crystal; space group; system; theory; lattice parameter a [Å]; cell parameter along the b axis [Å]; c-axis lattice parameter [Å]; crystal density [g/cm^3]; average nearest-neighbor distance [Å]; minimum first-shell coordination distance d_min of Be [Å]
ordered BeTe0.75Se0.25; Amm2; biaxially strained by +1% in the (010) plane; HSE06; 3.951; 9.509; 9.478; 4.643; 2.350; 2.290